DFT results

With r²SCAN+SOC, we obtain for Sc2ZrPdPt2 (space group C2/c) an electronic DOS in a window of about ±0.4 eV centered on the Fermi energy of 0.468 states/eV per atom. With HSEsol+SOC, we obtain for ordered YTa0.5Nb0.5O4 (space group P2) an electron band mass of 2.42 m0. With PBEsol, we obtain for Ir2CuNi (space group I-4m2) a C13 of 237.1 GPa, a C33 of 442.0 GPa, a C44 of 157.8 GPa, a Poisson's ratio (Voigt–Reuss–Hill average) of 0.323, a polycrystalline longitudinal sound velocity of 5.175 km s⁻¹ and a polycrystalline transverse sound velocity of 2.649 km s⁻¹. Calculations on Zn2PdNi (space group P4/mmm) with HSE06 yield a volume of 13.1 Å3/atom.